amorphous Ga2O3, O atom (bonded to 3 Ga; 2.77 Å from the defect) at an O vacancy holding one H (charge -1; as H on metal; the missing O was bonded to 3 Ga; nearest metals Ga at 1.6 Å, Ga at 1.9 Å, Ga at 2.1 Å, Ga at 3.2 Å and Ga at 3.4 Å) by HSE06 on r²SCAN geometries (remark: such values missed their lab check; a learned potential made the glass; metals trap two of the electrons) => C_Q(¹⁷O) 6.46 MHz
Si diffusing along the Ir(111)/TiN(111) CSL interface (N termination), 16:13 lattice match, 13.9° rotation, strains of 0.8% and 0.8% in TiN by DFT-PBEsol (remark: the same calculation in r2SCAN missed its lab check; an idealized interface) => Em of the Si–vacancy complex on Ir sites, ∥ [1̄01] 2.23 eV, Em of the Si–vacancy complex on Ir sites, ∥ [12̄1] 2.23 eV, energy barrier for Si interstitial or interstitialcy migration along [1̄01] 1.55 eV, energy barrier for Si interstitial or interstitialcy migration along [12̄1] 1.55 eV
a-In–Ga–Zn–O with cation ratio In:Ga:Zn = 3:1:2, O atom (bonded to 2 In and 2 Ga; 3.92 Å from the defect) at an O vacancy holding two H (charge +2; as one H on metal and a hydroxyl; the missing O was bonded to 4 In; nearest metals In at 2.1 Å, In at 2.3 Å, In at 2.3 Å, In at 2.6 Å and Ga at 3.5 Å) by DFT (r2SCAN) (remark: not checked against measurements; a learned potential made the glass; without the cell's charged background, about 0.2 eV higher per unit of positive charge; with the core hole its sign may differ) => ΔEB(O 1s, initial state) with respect to the pristine-film O average 0.21 eV, initial-state chemical shift of the O 1s XPS binding energy from the same atom's defect-free value 0.10 eV
Y adatom on freestanding 1H-MoS₂ (monolayer) with one Mo atom substituted by Nb, at its adsorption site by r²SCAN+rVV10 (remark: this method missed its lab check) => normal distance to the central plane of the 2D layer 3.41 Å
the reaction CH2CHCH2* → CH2CHCH* + H* on Al-terminated NiAl(100) by r²SCAN+rVV10//rev-vdW-DF2 (remark: the same calculation in rev-vdW-DF2 missed its lab check) => forward activation barrier from the adsorbed reactant 1.34 eV
hydroxylated rutile SnO₂(110) at terminal and bridging OH coverages of 4.7 and 4.7 per nm², reaction O-Sn(NMe2)3* + OH → O-Sn(NMe2)2(OH)* + NMe2 (ligand's substitution by a radical; following O-H* + Sn(NMe2)4 → O-Sn(NMe2)3* + HNMe2; the grafted Sn is bonded to one O and one OH of the surface), surface cell area 1.29 nm² by HSE06-D3(BJ)//r²SCAN+rVV10 (remark: not checked against measurements; sensitive to the slab's thickness; the starting surface has a lower form) => reaction energy ΔE, separated reactants → separated products -1.56 eV
bare (110)-oriented molybdenum surface, Ti atom (in C4H12N2Ti; bonded to 2 N, and to 2 Mo of the surface) of the adsorbed product of the step Ti(NMe2)3* → Ti(NMe2)2* + NMe2* (earlier: Ti(NMe2)4 dissociates at its bond to NMe2), surface coverage 0.89 nm⁻² by PBEsol ΔSCF on r²SCAN+rVV10 geometries (remark: its lab check passed, but had no case like this; its calibration, in a metal, may not carry over; the product may have lower forms; less sure for a transition metal in a compound) => Ti 2p3/2 binding energy (referenced to the Fermi level, calibrated to one measured line) 454.01 eV
orthorhombic (Pca2_1) Hf₀.₅Zr₀.₅O₂(001) ferroelectric capacitor with Mo(110) electrodes at zero bias, 8 cation planes thick, ordered alloy, bcc Mo strained to fit the film, abrupt single-domain model, polarization counted from cubic fluorite, with Zn in place of all the outermost cations and 1 O removed for each outermost cation at its top interface, at the bottom electrode by r²SCAN+rVV10 (remark: this method missed its lab check; includes any change in the interface's bonding) => Φn(P away from electrode) − Φn(P toward electrode) 0.25 eV, screening length λ_eff 0.022 Å